First-principles data

With PET-OMat-S (machine-learned potential), we obtain for Fe6ZnSi [P4/mmm] (remark: doubtful: it relaxed to a cell whose proportions differ from the given one's by over 8%) an energy of formation of -0.11 eV/atom.